When manganese incorporated on the gallium sublattice neighboring magnesium incorporated on the gallium sublattice (MnGa–MgGa) in gallium nitride (GaN) (charge -1, spin 2, about Cs symmetry, nucleus: Mn with 4 N at 1.89 to 2.02 Å, part of the defect and with the most spin) is calculated with HSE06 (remark: transition-metal guests' couplings missed their lab check; the orbital term is left out, and may be large), the smallest-magnitude principal value of the ⁵⁵Mn hyperfine tensor is -61.1 MHz, the intermediate-magnitude principal value of the ⁵⁵Mn hyperfine tensor is -96.1 MHz, the A(⁵⁵Mn) principal value of largest magnitude is -146 MHz and the core-polarization contribution to the ⁵⁵Mn isotropic hyperfine constant is -236 MHz.